## manganese thiochromite (MnCr₂S₄) (P1̄), neutral v_{S} defect (4-fold site), 28-atom simulation cell
DFT-r2SCAN results
calculated widest gap near the Fermi level: 0.204 eV
calculated gap between filled and empty levels: 0.204 eV

## WTaPt2 (C2/m)
DFT-PBEsol results
volume: 15.5 Å³ per atom

## Pb₃SeTe₂(0 0 1) surface (Immm), 13.4 Å thick film
DFT-HSE06 results
ionization energy: 4.94 eV

## Mg₃Pb₄S₃Se₄ (R3m)
DFT-HSE06 results
formation energy: -0.91 eV per atom

## N₂S₂Sr₅ (C2/m)
DFT-r2SCAN results
formation energy: -1.42 eV per atom

## AlGaPSb (P3m1), neutral Al_{Ga} defect (site 3 of 3), 48-atom supercell, elemental reference states
DFT-PBEsol results
formation energy: -0.05 eV

## Nb₃S₄ (P6₃/m), Ti_{Nb} defect, on 1 of 12 sublattice sites
PET-OMat-S (machine-learned potential) results
substitution energy: -0.68 eV

## Sc3InGa2N6 (Pm)
PBE0 results
calculated widest gap near the Fermi level: 2.613 eV
calculated gap between filled and empty levels: 2.613 eV

## CoIrO₆Sr (P312)
DFT-r2SCAN results
lowest optical phonon at the zone centre (negative if imaginary): 113.1 cm⁻¹

## niobium digermanide (NbGe₂) (P3₂12), W_{Nb} defect, on 1 of 9 sublattice sites
SevenNet-0 (machine-learned potential) results
substitution energy: 1.08 eV

## CsUAuTe3 (Cmcm)
TM results
density of states within about 0.4 eV of the Fermi level: 0.495 states/eV per atom
spin polarisation near the Fermi level: 96.98 %
largest spin moment on one atom: 2.173 μB

## florenskyite (FePTi), (0 0 1)-oriented surface, 13.4 Å thick film
DFT-PBEsol results
work function: 3.83 eV

## Ba₄Se₃Te (Im3̄m)
MS2 results
remark: doubtful: it includes the strain energy of another functional's geometry
energy of mixing from BaTe and BaSe in the Pm-3m structure: 26.90 meV/atom

## Ca₅SrZn₄(1 1 0) surface (P4/mmm), 7.8 Å thick film
PET-OMat-S (machine-learned potential) results
surface energy: 0.46 J/m²

## CaLa₂O₆Zr (R3), Ce_{La} defect (site 2 of 2), on 1 of 6 sublattice sites
DFT-PBEsol results
net spin moment of the cell: 1 μB
largest spin moment on one atom: 0.931 μB

## NiY₂Zn, (110)-oriented film, ca. 10 Å thick, outermost yttrium exchanged for copper
DFT-r2SCAN results
density of states within about 0.2 eV of the Fermi level: 0.510 states/eV per atom

## NiPt₅(101̄0) surface (P6̄2m), 8.1 Å thick film
DFT-HSE06 results
remark: doubtful: it includes the strain energy of another functional's geometry
surface energy: 1.74 J/m²

## MgSe₂Zr (P6₃/mmc)
SG4 results
remark: doubtful: it includes the strain energy of another functional's geometry
formation energy: -1.28 eV per atom

## As₂Au₂Cs₂KNa (Pm)
DFT-HSE06 results
density: 5.276 g/cm³
mean distance to the nearest neighbour: 2.946 Å
lattice constant a: 6.177 Å
lattice constant b: 6.567 Å
lattice constant c: 6.949 Å
β of the conventional cell: 103.3 °

## Co₂FeNi₅ (Cmmm)
DFT-PBEsol results
magnetic moment: 1.13 μB per atom

## LuNbO₈Si₂ (I4̄), neutral v_{Si} defect (site 1 of 2), 60-atom simulation cell
WC results
net spin moment of the cell: 4 μB
largest spin moment on one atom: 0.695 μB

## ClI₂Li₃ (Imm2)
DFT-PBEsol results
lowest optical phonon at the zone centre (negative if imaginary): 41.71 cm⁻¹

## SbSc₂ (P4/nmm)
DFT (LDA) results
density of states within about 0.2 eV of the Fermi level: 0.917 states/eV per atom

## CoGa₂Mg(0 1 0) surface (P2₁/c), 7.1 Å thick film
TM results
remark: doubtful: the average over energy may be far from the value at the Fermi level itself, and can even change the other way
density of states within about 0.2 eV of the Fermi level: 0.636 states/eV per atom